Calculated properties

Ni4PdPt3 (space group I4/mmm)
functional: PBEsol
stiffness matrix element C13: 196.2 GPa
stiffness matrix element C33: 298.6 GPa
stiffness matrix element C44: 135.6 GPa
largest single-site spin moment (m_max): 0.728 μ_B
ν_VRH: 0.317
vL (polycrystal): 4.989 km/s

Y2Au2Te (space group #187)
functional: PBEsol
calculated band gap: 0.00 eV